Calculated properties

At the SOGGA level, Ge3SiSn4 (space group No. 25) shows a formation energy per atom of 0.09 eV/atom.